Simulation summary

oxygen interstitial in the subsurface region of W(110), O adlayer at 10.5 at./nm² (6 at./cell), most weakly held atom buried at its energetically preferred site 2.15–4.3 Å down, rest of the layer still on the surface
functional: BEEF-vdW on rescaled rev-vdW-DF2 geometries
remark: the same calculation in rev-vdW-DF2 missed its lab check on pure metals
energy referenced to oxygen adsorbed on the surface: 4.69 eV

subsurface O interstitial in Si/Ti-terminated C54-TiSi2(131), axes a < b < c, the most weakly bound atom of an adsorbed layer of 9.5 O atoms/nm² (7 per cell), with the others left on the surface, most stable site 2.15 to 4.3 Å deep
functional: rev-vdW-DF2
remark: this method missed its lab check on pure metals
energy referenced to oxygen adsorbed on the surface: 2.06 eV

subsurface interstitial O under the Co/Si-terminated CoSi2(110) surface, the most weakly bound atom of an adsorbed layer of 4.9 O atoms/nm² (4 per cell), with the others left on the surface, most stable site 2.15 to 4.3 Å deep
functional: BEEF-vdW on rescaled rev-vdW-DF2 geometries
remark: the same calculation in rev-vdW-DF2 missed its lab check on pure metals
energy referenced to oxygen adsorbed on the surface: 2.42 eV

oxygen interstitial in the subsurface region of Ru(10-11), O adlayer at 10.6 at./nm² (7 at./cell), most weakly held atom buried at its energetically preferred site 2.15–4.3 Å down, rest of the layer still on the surface
functional: rev-vdW-DF2
remark: this method missed its lab check on pure metals
energy referenced to oxygen adsorbed on the surface: 2.80 eV

oxygen interstitial in the subsurface region of Pd(111), O adlayer at 5.0 at./nm² (3 at./cell), most weakly held atom buried at its energetically preferred site 2.15–4.3 Å down, rest of the layer still on the surface
functional: rev-vdW-DF2
remark: this method missed its lab check on pure metals
energy referenced to oxygen adsorbed on the surface: 1.79 eV